GGA-PBEsol gives Cu2GeS3 in P31m a V/N of 18.1 Å^3/atom.